Calculated properties

* Li2CeBr6 (P-31c): HSE06 hybrid DFT computed energy gap 2.64 eV
* Li2NaNpO4 (No. 8): HSE06 hybrid DFT computed energy gap 3.13 eV
* SnZr2 (No. 62): r2SCAN meta-GGA computed energy gap 0.00 eV
* strontium pyrotantalate (Sr2Ta2O7) (No. 63): HSE06 hybrid DFT computed energy gap 4.46 eV [measured: band gap 4.6 eV (powder)]